DFT results

CCSD(T)//PBE0-D3(BJ) gives the gas-phase reaction SnCl3(NHEt) → SnCl3 + NHEt (remark: not checked against measurements) a bond dissociation energy at 298 K (as an enthalpy) of 281.4 kJ/mol.
PBE0-D3(BJ) predicts that the gas-phase reaction Fe(acnac)3 → Fe(acnac)2 + acnac (acnac: 4-methylamino-3-penten-2-onato) (remark: not checked against measurements; the functionals disagree widely; a ground state's spin is unsure) has a bond dissociation energy at 298 K (as an enthalpy) of 145.5 kJ/mol and a reaction entropy change at 298 K, 1 bar of 281 J/(mol K).
PBE0-D3(BJ) predicts that the gas-phase reaction Hf(NEt2)4 → Hf(NEt2)3 + NEt2 (remark: not checked against measurements) has a bond dissociation energy at 298 K (as an enthalpy) of 375.1 kJ/mol and a reaction entropy change at 298 K, 1 bar of 212 J/(mol K).
ωB97M-V//PBE0-D3(BJ) gives the gas-phase reaction HfCl3(OEt) → HfCl3 + OEt (remark: not checked against measurements) a bond dissociation energy at 298 K (as an enthalpy) of 508.2 kJ/mol, a free energy change ΔG for the reaction at 298 K, 1 bar of 456 kJ/mol, a free energy change ΔG for the reaction at 500 K, 1 bar of 419 kJ/mol and a free energy change ΔG for the reaction at 700 K, 1 bar of 382 kJ/mol.
CCSD(T)//PBE0-D3(BJ) predicts that the gas-phase reaction CaMe2 → CaMe + Me (remark: not checked against measurements) has a bond dissociation energy at 298 K (as an enthalpy) of 209.2 kJ/mol.
ωB97M-V//PBE0-D3(BJ) gives the gas-phase reaction S(OEt)2 → S(OEt) + OEt (remark: not checked against measurements) a bond dissociation energy at 298 K (as an enthalpy) of 264.0 kJ/mol, a free energy change ΔG for the reaction at 298 K, 1 bar of 205 kJ/mol, a free energy change ΔG for the reaction at 500 K, 1 bar of 163 kJ/mol and a free energy change ΔG for the reaction at 700 K, 1 bar of 122 kJ/mol.
ωB97M-V//PBE0-D3(BJ) gives the gas-phase reaction Si(NHiPr)(NMe2)3 → Si(NMe2)3 + NHiPr (remark: not checked against measurements) a bond dissociation energy at 298 K (as an enthalpy) of 453.1 kJ/mol, a free energy change ΔG for the reaction at 298 K, 1 bar of 386 kJ/mol, a free energy change ΔG for the reaction at 500 K, 1 bar of 340 kJ/mol and a free energy change ΔG for the reaction at 700 K, 1 bar of 294 kJ/mol.
PBE0-D3(BJ) gives the gas-phase reaction VFCl3 → VCl3 + F a bond dissociation energy at 298 K (as an enthalpy) of 428.5 kJ/mol and a reaction entropy change at 298 K, 1 bar of 133 J/(mol K).
CCSD(T)//PBE0-D3(BJ) predicts that the gas-phase reaction GeCl4(NHMe2) → GeCl4 + HNMe2 (remark: not checked against measurements) has a bond dissociation energy at 298 K (as an enthalpy) of 31.0 kJ/mol.
r²SCAN-D4//PBE0-D3(BJ) gives the gas-phase reaction ZrCp2Cl2 → ZrCpCl2 + Cp (remark: not checked against measurements) a bond dissociation energy at 298 K (as an enthalpy) of 349.2 kJ/mol.
CCSD(T)//PBE0-D3(BJ) predicts that the gas-phase reaction La(NEtMe)3 → La(NEtMe)2 + NEtMe (remark: not checked against measurements) has a bond dissociation energy at 298 K (as an enthalpy) of 332.9 kJ/mol.
r²SCAN-D4//PBE0-D3(BJ) gives the gas-phase reaction Zr(NH2)2(NMe2)2 → Zr(NH2)(NMe2)2 + NH2 (remark: not checked against measurements) a bond dissociation energy at 298 K (as an enthalpy) of 390.9 kJ/mol.
ωB97M-V//PBE0-D3(BJ) predicts that the gas-phase reaction SbMe2I → SbMe2 + I has a bond dissociation energy at 298 K (as an enthalpy) of 220.2 kJ/mol, a free energy change ΔG for the reaction at 298 K, 1 bar of 183 kJ/mol, a free energy change ΔG for the reaction at 500 K, 1 bar of 157 kJ/mol and a free energy change ΔG for the reaction at 700 K, 1 bar of 132 kJ/mol.
ωB97M(2)//PBE0-D3(BJ) predicts that the gas-phase reaction BeCl2 → BeCl + Cl (remark: not checked against measurements) has a bond dissociation energy at 298 K (as an enthalpy) of 531.3 kJ/mol.
r²SCAN-D4//PBE0-D3(BJ) predicts that the gas-phase reaction BCl → B + Cl (remark: not checked against measurements) has a bond dissociation energy at 298 K (as an enthalpy) of 511.6 kJ/mol.
r²SCAN-D4//PBE0-D3(BJ) predicts that the gas-phase reaction GeH2Cl2 → GeH2Cl + Cl has a bond dissociation energy at 298 K (as an enthalpy) of 392.2 kJ/mol.